First-principles data

1. NbVW2 (space group Immm): r2SCAN meta-GGA formation energy per atom 0.0 eV/atom
2. sodium ferrate(V) (space group P2/c): HSE06 hybrid DFT Eg^HSE06 2.45 eV
3. CsFe(SO4)2 (space group P-3): HSE06 hybrid DFT redshift of the HSE06 gap Eg upon FM alignment of the moments 0.03 eV, Eg (HSE06, FM) 3.69 eV
4. Li2SiH4Cl2 (space group P3): r2SCAN+rVV10 theoretical Eg^dir 6.13 eV
5. dinickel trioxide (space group R-3c): r2SCAN+U E(lowest non-FM order) − E(FM) 36 meV per magnetic atom
6. TlIn3S5 (space group C2/m): HSE06 hybrid DFT theoretical Eg^dir 2.64 eV
7. γ-ZrH (space group P42/mmc): DFT (PBE) formation energy per atom -0.4 eV/atom
8. BaGaAlSe4 (space group I-4): HSE06 hybrid DFT volume per atom 30 Å³ per atom
9. As2Cl4 (space group P-1): r2SCAN+D4 formation energy per atom -0.7 eV/atom
10. KNaEuNbO5 (space group P4/nmm): r2SCAN meta-GGA largest atom-resolved magnetic moment 6.03 μB, saturation magnetisation μ_0M_s 0.00 T, E(lowest non-FM order) − E(FM) -3 meV per magnetic atom
11. YBi3O6 (space group R-3): r2SCAN meta-GGA r2SCAN high-frequency relative permittivity 5.10
12. MnSO3F2 (space group P-1): r2SCAN+U theoretical Eg^dir 4.25 eV
13. Cs2TlAlF6 (space group Fm-3m): r2SCAN meta-GGA formation energy per atom -3.2 eV/atom
14. CsYMgTe2Se (space group Cmcm): r2SCAN+rVV10 theoretical bandgap 2.1 eV
15. epsilon-NiIn: derived from the RPA on formation and cohesion (on PBEsol's orbitals) RPA-calculated compound formation energy ΔEf per In -0.39 eV
16. K3NbSe4 (space group Cmc21): DFT (PBE) mass per unit volume 3.21 g/cm3, energy relative to the most stable decomposition products 17 meV atom⁻¹, atomization energy per atom 3.63 eV/atom
17. Sm3Pt4Al4 (space group Immm): DFT (PBE) incompressibility 114 GPa
18. CaSnGeO5 (space group C2/c): r2SCANh volume per atom 13 Å³ per atom
19. SrCrHO2 (space group Pmma): DFT (PBE) formation energy per atom -1.8 eV/atom
20. MnFeF5 (space group C2/c): r2SCAN+U volume per atom 13 Å³ per atom
21. Ra2VO3F3 (space group Cm): HSE06 hybrid DFT theoretical Eg^dir 5.01 eV
22. KCuS (space group Pnma): r2SCAN meta-GGA r2SCAN high-frequency relative permittivity 3.69
23. molybdenum dioxydichloride (space group Cmc2_1): r2SCAN+rVV10 formation energy per atom -1.7 eV/atom; vs measured: MoO2Cl2 (phase not stated): formation enthalpy -717.1 kJ/mol (298 K)
24. MgBe4TeSe4 (space group P2_1), compare: mixture: RPBE RPBE equilibrium volume 20.65 Å³ per atom, RPBE formation energy -0.727 eV/atom